ωB97X-D3(BJ) gives gaseous SiCl(OH)⁻ (doublet, anion of: chloro(hydroxo)silicon) a silicon–chlorine distance of 2.280 Å, a silicon–oxygen distance of 1.725 Å and a Cl–Si–O angle of 95 deg.
ωB97X-D3(BJ) predicts that the gas-phase SiHCl₃ + SiCl₃ → SiHCl₂ + SiCl₄ abstraction transition state (on the doublet surface) has a Si···Cl separation in the bond undergoing cleavage of 2.35 Å, a Mayer bond order of the breaking Si–Cl bond of 0.66, a forming Si–Cl bond length of 2.30 Å and a Si–Cl Mayer bond order (forming bond) of 0.74.
ωB97X-D3(BJ) predicts that the transition state of the gas-phase ligand exchange CuCl + SiH2Cl2 → CuH + SiHCl3 (singlet path) has a forming Si–Cl bond length of 2.58 Å and a Si–Cl Mayer bond order (forming bond) of 0.42.
ωB97X-D3(BJ) predicts that the reactant complex of the gas-phase oxidative addition Rh(EtCp) + SiH2Cl2 → Rh(SiH2Cl)(EtCp)Cl (on the triplet surface) has a Si-Cl internuclear distance for the bond broken in going from reactants to products of 2.08 Å, a Mayer bond order of the Si–Cl bond broken in the reaction of 1.08, a Rh-Si bond distance (bond that forms during the reaction) of 2.29 Å, a Mayer bond order (MBO) of the Rh–Si bond created during the reaction of 0.85, a Rh-Cl bond distance (bond that forms during the reaction) of 3.44 Å and a Mayer bond order (MBO) of the Rh–Cl bond created during the reaction of 0.06.
ωB97X-D3(BJ) predicts that the reactant complex of the gas-phase reaction HfCl4 + SiF(OSiH3)3 → HfCl3F + SiCl(OSiH3)3 (singlet; second reactant: a molecular model of a fluoride; surface modeled: silica) has a Si-Cl bond distance (bond that forms during the reaction) of 3.51 Å and a Mayer bond order (MBO) of the Si–Cl bond created during the reaction of 0.04.
ωB97X-D3(BJ) gives the transition state of the gas-phase silylation ZnCl2 + Si2H6 → Zn(SiH3)Cl + SiH3Cl (singlet path) a forming Si–Cl bond length of 2.33 Å and a Si–Cl Mayer bond order (forming bond) of 0.65.
ωB97X-D3(BJ) gives gaseous SiCl2(NCO) (name: dichloro(isocyanato)silicon) a distance between the central Si atom and a coordinating Cl atom of 2.040 Å, a silicon–nitrogen distance of 1.702 Å, a ∠Cl–Si–Cl of 109 deg, a smallest angle between Si–Cl and Si–N bonds at the same Si atom of 108 deg and a θ_max(Cl–Si–N) of 109 deg.
ωB97X-D3(BJ) gives the saddle point for the gas-phase SiH₂Cl₂ + BH₃ → SiH₃Cl + BH₂Cl ligand-exchange reaction (singlet reaction channel) a Si···Cl separation in the bond undergoing cleavage of 2.31 Å, a Mayer bond order of the breaking Si–Cl bond of 0.64, a B···H separation in the bond undergoing cleavage of 1.26 Å, a Mayer bond order of the breaking B–H bond of 0.61, a forming Si–H bond length of 1.80 Å and a Si–H Mayer bond order (forming bond) of 0.34.
B3LYP-D4/C-PCM gives SiCl(OH)₂-Cl with aqueous solvation (prior to attack on the bond marked by the dash) an internuclear distance of the scissile Si–Cl bond to the leaving group of 2.059 Å.
B3LYP-D4/C-PCM predicts that the intermediate in the aqueous cleavage of the Si-Cl bond of SiCl(OH)2-Cl by F⁻ (3 further explicit waters, etchant at 1 mol/L, associative path; at this point: adduct) has an internuclear distance of the scissile Si–Cl bond to the leaving group of 2.346 Å, a length of the new Si-F bond of 1.626 Å and a ∠(new bond, bond to LG) of 87 deg.
ωB97X-D3(BJ) predicts that the TS for the gas-phase reaction of HCl with cyclo[NHSiH₂NHSiH₂] to give NH₂SiH₂NHSiH₂Cl (singlet path; second reactant: a molecular model of a silazane ring of two Si; surface modeled: silicon nitride) has a forming Si–Cl bond length of 3.07 Å and a Si–Cl Mayer bond order (forming bond) of 0.18.
ωB97X-D3(BJ) predicts that the gas-phase ligand exchange Si(OCH3)4 + SiH2Cl2 → SiCl(OCH3)3 + SiH2ClOCH3 has a r_Si–Cl (new bond in product 1) of 2.06 Å, a Mayer bond order of the new Si-Cl bond in the first product of 1.11, a Hirshfeld partial charge on the Si atom of the first product of 0.51 e, a new Si–O bond length in the second product of 1.63 Å, a Mayer bond order of the new Si-O bond in the second product of 1.20 and a Hirshfeld charge on Si in the second product of 0.41 e.
ωB97X-D3(BJ) gives the saddle point for the gas-phase MoO₂Cl₂ + Si₂H₆ → MoH(O)₂Cl + SiH₃SiH₂Cl ligand-exchange reaction (singlet reaction channel) a forming Si–Cl bond length of 2.36 Å and a Si–Cl Mayer bond order (forming bond) of 0.60.
ωB97X-D3(BJ) predicts that the transition state for SiCl₃(CH₂CH₂CH₃) + SiF(OSiH₃)₃ → SiFCl₂(CH₂CH₂CH₃) + SiCl(OSiH₃)₃ in the gas phase (singlet path; second reactant: a molecular model of a fluoride; surface modeled: silica) has a Si···Cl separation in the bond undergoing cleavage of 2.62 Å, a Mayer bond order of the breaking Si–Cl bond of 0.38, a Si···F separation in the bond undergoing cleavage of 1.84 Å, a Mayer bond order of the breaking Si–F bond of 0.54, a forming Si–F bond length of 1.73 Å and a Si–F Mayer bond order (forming bond) of 0.71.
ωB97X-D3(BJ) predicts that the vapor-phase ligand metathesis of SiCl(CH₃)₃ with BH₃ giving SiH(CH₃)₃ and BH₂Cl has a length of the reacting Si–Cl bond in the first reactant of 2.08 Å, a MBO of the reacting Si–Cl bond in reactant 1 of 1.09, a first reactant's Hirshfeld charge on silicon of 0.39 e, a bond distance d(B–H) (reactant 2, reacting bond) of 1.20 Å, a Mayer bond order of the reacting B-H bond in the second reactant of 0.98 and a Hirshfeld charge at the B center of the second reactant of 0.18 e.
ωB97X-D3(BJ) gives gaseous SiCl2(NMe2)2⁺ (doublet, cation of: dichlorobis(dimethylamino)silane) a distance between the central Si atom and a coordinating Cl atom of 1.997 Å, a distance between the central Si atom and a coordinating N atom of 1.736 Å, a ∠Cl–Si–Cl of 113 deg, a Cl–Si–N angle of 111 deg and a ∠N–Si–N of 98 deg.